formula; space group; case; theory; formation energy of the ionised zirconium dopant for a Fermi level at the conduction band edge [eV]
InAlN₂; #1; Zr substituting for Al; derived from HSE06, and from a hydrogen-like model (on r²SCAN+rVV10's band mass), and from the study of a defect (r²SCAN+rVV10, against HSE06's band edges); 0.47
delafossite AgAlO2; R-3m; Zr on Al's site; derived from HSE06, and from the study of a defect (r²SCAN+rVV10, against HSE06's band edges); 3.78